Calculated properties

## α-quartz SiO2 (space group P3221), Ge on Si's site next to interstitial Na, charge +1, atom: O with 1 Si at 1.64 Å, 1 Ge at 1.76 Å and 1 Na at 2.39 Å, 1.8 Å from the defect
HSE06 ΔSCF on r²SCAN geometries results
remark: such values missed their lab check
O 1s core-level binding energy shift from the defect-free crystal: 1.03 eV

## rhombohedral perovskite lanthanum aluminium oxide, oxygen–aluminum divacancy, charge -1, atom: O with 1 Al at 1.83 Å and 4 La at 2.39 to 2.76 Å, 2.0 Å from the defect
r²SCAN ΔSCF results
remark: such values missed their lab check
O 1s core-level binding energy shift from the defect-free crystal: -1.02 eV
initial-state O 1s binding-energy shift with respect to the pristine crystal: -0.79 eV
final-state term of the O 1s CLS (referenced to the defect-free bulk): -0.23 eV